Compound	System	Method	Remark	Infrared intensity (per cell, summed over both in-plane directions) [km/mol]
OH-terminated α-cristobalite SiO2(101) with 4.9 single Si-OH groups per nm²	band of the bend of CH bonded to two C (mixed with the motion of the slab's own bonds; the 7th highest in wavenumber of 7 such; one mode per cell) at the reacting site after the step O-H* + SiPh(OMe)3 → O-SiPh(OMe)2* + MeOH, 1.6 nm² cell	PBEsol	not checked against measurements; the product may have lower forms; less sure, as it couples to atoms that were held; rough, from few k-points	1.4
clean Si(001)-2×1	band of the twist of SiH2 bonded to two Si (mixed with the motion of the slab's own bonds; one mode per cell) at the reacting site after the step SiH2(g) → SiH2* (at the two atoms of one dimer (bare Si and bare Si)), 2.4 nm² cell	PBEsol	not checked against measurements; the product may have lower forms; rough, from few k-points	2.4